{"compound": "BeZn3Se2Te2", "space_group": "Pmm2, No. 25", "system": "under 3 GPa pressure", "method": "r2SCAN", "remark": "without LO-TO splitting", "highest-frequency Γ mode without LO–TO splitting [1/cm]": 498}
{"compound": "Hf2W3Mn", "space_group": "R-3m", "method": "MACE-MPA-0 (machine-learned potential)", "remark": "without LO-TO splitting", "highest-frequency Γ mode without LO–TO splitting [1/cm]": 262}
{"compound": "ordered VW0.5Mo0.5", "space_group": "Fm-3m, No. 225", "method": "r2SCAN", "remark": "without LO-TO splitting", "highest-frequency Γ mode without LO–TO splitting [1/cm]": 293}
{"compound": "Ag2CdGeS2Se2", "space_group": "Fmm2, No. 42", "system": "in the Ag2CdSnS2Se2 lattice", "method": "SevenNet-l3i5 (machine-learned potential)", "remark": "without LO-TO splitting", "highest-frequency Γ mode without LO–TO splitting [1/cm]": 295}
{"compound": "Au2SnSb", "space_group": "R-3m, No. 166", "method": "HSE12s", "remark": "without LO-TO splitting", "highest-frequency Γ mode without LO–TO splitting [1/cm]": 115}
{"compound": "RuAl2", "space_group": "I4/mmm, No. 139", "system": "ε_[110] = -2.25%, uniaxial", "method": "LDA", "remark": "without LO-TO splitting", "highest-frequency Γ mode without LO–TO splitting [1/cm]": 454}
{"compound": "Ti4Nb7Mo", "space_group": "I4/mmm", "method": "r2SCAN", "remark": "without LO-TO splitting", "highest-frequency Γ mode without LO–TO splitting [1/cm]": 221}
{"compound": "CaPtPb2O6", "space_group": "Cmmm, No. 65", "system": "under 2.5 GPa pressure", "method": "PBEsol", "remark": "without LO-TO splitting", "highest-frequency Γ mode without LO–TO splitting [1/cm]": 617}